Computed values

triclinic Mg$_4$TiSnO$_8$ (P$\bar{1}$), -1% biaxial strain in the (001) plane by PET-OMat-S (machine-learned potential) => total energy per atom referenced to zero strain 1.877 meV per atom, mean in-plane stress σ$_∥$ (positive = tensile) -2.466 GPa
Ta2Mn3Al (Cmmm), +2.4% biaxial strain in the (001) plane, other dimensions held by GGA-PBEsol (remark: doubtful) => total energy per atom referenced to zero strain 23.42 meV per atom
orthorhombic Ca$_2$CdPBi (Cmc2$_1$), -2.25% uniaxial strain along [100] by r²SCAN => total energy per atom referenced to zero strain 3.928 meV per atom, axial stress under uniaxial loading (tensile positive) -2.009 GPa
monoclinic CoPtNi$_2$Si$_4$ (Pm), +1% uniaxial strain along [100] by PET-OMat-S (machine-learned potential) => total energy per atom referenced to zero strain 0.707 meV per atom, axial stress under uniaxial loading (tensile positive) 1.659 GPa